{"formula": "BaBi2Al2O7", "sg": "R32", "xc": "vdW-DF2", "ΔEf [eV per atom]": -2.5}
{"formula": "WMoC", "sg": "P-3m1, #164", "xc": "hybrid DFT (HSE06)", "remark": "doubtful: it includes the strain energy of another functional's geometry", "ΔEf [eV per atom]": 0.0}
{"formula": "Rb2NiS2", "sg": "Immm", "xc": "hybrid DFT (HSE06)", "ΔEf [eV per atom]": -1.0}
{"formula": "ZrTi2In5", "sg": "I4/mmm, #139", "xc": "PET-OMat-S (machine-learned potential)", "ΔEf [eV per atom]": -0.2}
{"formula": "Mg2SeTe", "sg": "R-3m, #166", "xc": "DFT-PBEsol", "ΔEf [eV per atom]": -1.0}
{"formula": "Li8Rh4AlGa3", "sg": "P-43m, #215", "xc": "SCAN+rVV10", "remark": "doubtful: the cell isn't fully relaxed", "ΔEf [eV per atom]": -0.6}
{"formula": "Zn3TaNb2F18", "sg": "Immm, #71", "xc": "PET-MAD-S 1.6 (machine-learned potential)", "ΔEf [eV per atom]": -2.9}
{"formula": "ScTa2Ga4", "sg": "I4/mmm", "xc": "DFT (r2SCAN)", "ΔEf [eV per atom]": -0.4}
{"formula": "Ag8AlGa3", "sg": "Cm, #8", "xc": "PET-MAD-S 1.6 (machine-learned potential)", "ΔEf [eV per atom]": 0.0}
{"formula": "Ga3Al3P2As4", "sg": "Pm, #6", "xc": "DFT (r2SCAN)", "ΔEf [eV per atom]": -0.6}
{"formula": "Li2ZrO3", "sg": "Cmmm, #65", "xc": "hybrid DFT (HSE06)", "ΔEf [eV per atom]": -2.9, "experimental value": "Li2ZrO3 (C2/c): formation enthalpy = -1760.2 kJ/mol, or -3.0405 eV/atom (298.15 K)"}
{"formula": "CoCl3", "sg": "R-3, #148", "case": "atomically thin sheet, 1-layer-thick film", "xc": "DFT (r2SCAN)", "remark": "doubtful: it includes the strain energy of another functional's geometry", "ΔEf [eV per atom]": -0.9}
{"formula": "Mo5Pt4", "sg": "I4/mmm, #139", "xc": "r2SCAN+SOC", "remark": "doubtful: it includes the strain energy of another functional's geometry", "ΔEf [eV per atom]": -0.2}
{"formula": "In2Al3GaTe5Se", "sg": "Cm, #8", "xc": "r2SCAN+D3(BJ)", "ΔEf [eV per atom]": -0.5}
{"formula": "In2Ga2Se3Te", "sg": "Pm, #6", "xc": "vdW-DF2", "ΔEf [eV per atom]": -0.5}
{"formula": "La2Ru2Ir2AsP3", "sg": "C2, #5", "xc": "OFR2", "remark": "doubtful: it includes the strain energy of another functional's geometry", "ΔEf [eV per atom]": -1.0}
{"formula": "Ni5O8", "sg": "C2/m", "xc": "DFT-PBEsol", "remark": "not the ground state; doubtful", "ΔEf [eV per atom]": -0.8}
{"formula": "Nb8Ir", "sg": "I4/mmm", "xc": "vdW-DF2", "remark": "doubtful: it includes the strain energy of another functional's geometry", "ΔEf [eV per atom]": -0.1}
{"formula": "Co2PtNi6", "sg": "C2/m, #12", "xc": "DFT (r2SCAN)", "remark": "doubtful: it includes the strain energy of another functional's geometry", "ΔEf [eV per atom]": 0.0}
{"formula": "Zn2Ge2Sb3P", "sg": "C2, #5", "xc": "PET-OMat-S (machine-learned potential)", "ΔEf [eV per atom]": 0.0}
{"formula": "Si4GeCSn2", "sg": "Pm, #6", "xc": "hybrid DFT (HSE06)", "remark": "doubtful: it includes the strain energy of another functional's geometry", "ΔEf [eV per atom]": 0.4}
{"formula": "Ca2GaGeAs", "sg": "P21/m, #11", "xc": "DFT (r2SCAN)", "ΔEf [eV per atom]": -0.8}
{"formula": "Ga2PSb", "sg": "C2/m", "xc": "OFR2", "remark": "doubtful: it includes the strain energy of another functional's geometry", "ΔEf [eV per atom]": 0.0}
{"formula": "Sc8Te", "sg": "P-62m, #189", "xc": "vdW-DF2", "remark": "doubtful: it includes the strain energy of another functional's geometry", "ΔEf [eV per atom]": -0.2}